scalar-relativistic r²SCAN gives an isolated F⁰–Ti⁰ atom pair (lowest electronic state found, relative to the separated-atom limit) (remark: not checked against measurements) an interaction potential at an internuclear distance of 0.125 Å of 9887.5 eV, an interaction potential at an internuclear distance of 0.15 Å of 7222.7 eV, an interaction potential at an internuclear distance of 0.2 Å of 4165.8 eV, an interaction potential at an internuclear distance of 0.25 Å of 2592.2 eV, an interaction potential at an internuclear distance of 0.3 Å of 1722.1 eV and an interaction potential at an internuclear distance of 0.35 Å of 1209.6 eV.

scalar-relativistic Hartree-Fock predicts that an isolated S⁰–Sn⁰ atom pair (lowest electronic state found, relative to the separated-atom limit) (remark: not checked against measurements) has an interaction potential at an internuclear distance of 1.2 Å of 57.52 eV, an interaction potential at an internuclear distance of 1.3 Å of 38.27 eV, an interaction potential at an internuclear distance of 1.4 Å of 24.69 eV, an interaction potential at an internuclear distance of 1.5 Å of 15.09 eV, an interaction potential at an internuclear distance of 1.6 Å of 8.414 eV and an interaction potential at an internuclear distance of 1.8 Å of 0.920 eV.